Simulation summary

* orthorhombic Mg₃Ga₈ (space group Immm): DFT-r2SCAN imaginary part of the interband dielectric function at 3 eV 21, imaginary part of the interband dielectric function at 5 eV 3.9
* tetragonal Th₂Zn (space group I4/mcm): DFT-r2SCAN imaginary part of the interband dielectric function at 3 eV 9.8, imaginary part of the interband dielectric function at 5 eV 5.5
* Ca4RhCu (space group C2/c): DFT-r2SCAN imaginary part of the interband dielectric function at 0.5 eV 68, imaginary part of the interband dielectric function at 0.75 eV 44, imaginary part of the interband dielectric function at 1 eV 33, imaginary part of the interband dielectric function at 1.25 eV 23, imaginary part of the interband dielectric function at 1.5 eV 17, imaginary part of the interband dielectric function at 2 eV 9.2
* orthorhombic Mg₆Ni₂Ag (space group Immm): DFT-r2SCAN imaginary part of the interband dielectric function at 3 eV 8.8, imaginary part of the interband dielectric function at 5 eV 2.2